| Crystal | Space group | System | Theory | Remark | Result |
|---|---|---|---|---|---|
| intermetallic La9Co2Sn3 | P-3m1, trigonal | - | r²SCAN | metallic, and in good metals electrons carry most of the heat | bulk modulus divided by modulus of rigidity 1.80; vl 3.30 km/s; transverse sound velocity 1.87 km/s; Debye velocity 2.08 km/s; TD 198 K; minimum lattice thermal conductivity 0.40 W/(m K) |
| scandium manganese nickel silicide (ScMnNiSi2) | I-4m2, tetragonal | - | r²SCAN | - | calculated bandgap 0.00 eV |
| yttrium aluminum silicide (Y4AlSi4) | C2/m, monoclinic | - | r²SCAN | - | absorption cross section per unit volume of a small sphere in water from 400 to 700 nm 13 μm²/μm³; absorption cross section per unit volume of a small sphere in water from 700 to 1350 nm 5.9 μm²/μm³ |
| molybdenum manganese boride (Mo3MnB3) | Cmcm, orthorhombic | - | r²SCAN | - | Vzz at the Mn nucleus 1.04 ×10²¹ V/m²; EFG asymmetry (Mn) 0.27; modulus of the manganese nuclear quadrupole coupling e²Qq/h 8.31 MHz; maximum manganese nuclear quadrupole resonance (NQR) frequency 2.46 MHz |
| K2UTe3O12 | R-3m, rhombohedral | - | HSE | - | calculated bandgap 0.00 eV |
| Rb2CaNpTe4 | P2/m | 237Np Mössbauer spectrum | r2SCAN+rVV10 | - | Np isomer shift relative to NpAl2 5 mm/s |
| CoV3O8 | Iba2 | - | r2SCAN+U | - | conduction-band effective mass 5.90 m₀ |
| potassium thallium lanthanum fluoride (K2TlLaF8) | P2/m, monoclinic | - | HSE | - | calculated direct gap Eg^dir 5.05 eV; calculated band gap with SOC 5.03 eV; calculated min. direct gap (incl. SOC) 5.03 eV |
| calcium manganese nitride (Ca2MnN3) | C2/c, monoclinic | - | r²SCAN | - | calculated bandgap 0.53 eV |
| intermetallic Ca3Au2Al4 | C2/m, monoclinic | - | r²SCAN | - | Fermi-level density of states 0.49 per eV per atom |
| intermetallic Fe2PtCu | Pmmn, orthorhombic | - | r²SCAN | - | magnitude of the spin contribution to the iron magnetic moment in the presence of SOC 3.00 Bohr magnetons; magnitude of the spin contribution to the platinum magnetic moment in the presence of SOC 0.36 Bohr magnetons; net spin moment μS from a spin-orbit calculation 6.19 μB per formula unit |
| strontium yttrium iron oxide (Sr3YFe2O9) | P-3m1, trigonal | - | r2SCAN+U | - | Vzz at the Y nucleus -3.76 ×10²¹ V/m²; EFG asymmetry (Y) 0.00; Vzz at the Fe nucleus 0.71 ×10²¹ V/m²; EFG asymmetry (Fe) 0.00 |
| ordered Mg0.5Zn0.5AgGa | P2_1/m, monoclinic | - | r²SCAN | - | distance between nearest gallium atoms 2.55 angstrom; NN Zn–Ga separation 2.56 angstrom; NN Ag–Zn separation 2.58 angstrom; NN Mg–Zn separation 2.78 angstrom |
| intermetallic YNiCu4 | P-6m2, hexagonal | - | r²SCAN | - | average volume per atom 14.2 Å³/atom |
| RuP3O9 | P-1, triclinic | - | r²SCAN | - | Curie–Weiss temperature -11 K |
| cobalt scandium fluoride (CoScF5) | C2/c, monoclinic | - | r2SCAN+U | - | mean atoms-in-molecules (AIM) charge on Co 1.59 e; mean atoms-in-molecules (AIM) charge on Sc 2.27 e; mean atoms-in-molecules (AIM) charge on F -0.77 e |